Calculated properties

[r2SCAN+rVV10] cubic Pd₃BiH (space group Pm3̄m): net spin moment = 0.0 μ_B/atom
[our DFT code (r2SCAN)] ZnTe:Li (N_Li = 10^19.5 cm⁻³, T_growth = 1000 °C, anion share = 0.8): log₁₀ of the hole density in cm⁻³ = 19.55, E_A − E_V = 0.0447 eV, common logarithm of the solubility per cubic centimeter = 20.67, dopant supersaturation = -0.448 eV
[VASP (PBEsol)] hydrogen in copper with a vacancy concentration of 2 ppm at 130 °C: migration energy barrier = 0.410 eV, binding energy E_b of the trap site = 0.283 eV, log10 of the apparent diffusion coefficient in m²/s = -11.48, log10(permeability, mol/(s·m·Pa^0.5)) = -15.18
[HSE06] orthorhombic LiCaN (space group Pnma): computed band gap E_g = 2.4 eV
[r2SCAN+rVV10] orthorhombic Yb₃SiO(101) surface (space group Pnma): surface energy = 1.1 J/m^2
[r2SCAN] tetragonal PrCo₂P₂(001) surface (space group I4/mmm): r2SCAN-calculated energy of nondissociative adsorption of CH₄ = -0.18 eV
[VASP (PBEsol with hybrid band edges)] 4H-SiC with aluminum doping of 10^18.35 cm⁻³ for a growth temperature of 1200 °C and an anion share of 0.9: log₁₀ of the hole density in cm⁻³ = 16.13, E_A − E_V = 0.354 eV, common logarithm of the compensating charge per cubic centimetre = 14.51, dopant supersaturation = -0.0629 eV
[r2SCAN] trigonal Cs₂Li₃F₅ (space group P321): ρ_calc = 3.32 g/cm3, ΔE vs. competing phases = 45 meV per atom, cohesive energy E_c = 4.05 eV atom⁻¹
[r2SCAN] Ni2HfGa (space group Fm-3m): shear modulus = 39 GPa, Young's modulus = 108 GPa
[PBE] cubic Ba₃BiO(110) surface (space group Pm3̄m): surface energy = 0.3 J/m^2
[r2SCAN+rVV10] triclinic Cs₃SbTe₄ (space group P1): volume per atom = 46 Å³/atom
[r2SCAN] InRhV2O8 (space group C2/m): net spin moment = 0.0 μ_B/atom